First-principles data

[r²SCAN] cubic Hf₄C₃N (Pm3̄m), point defect B_C, 1 out of 12 (remark: doubtful: the k-mesh, or the interpolation on it, may be too coarse): mean density of states in a window of roughly ±0.4 eV centred on EF = 0.177 states/eV per atom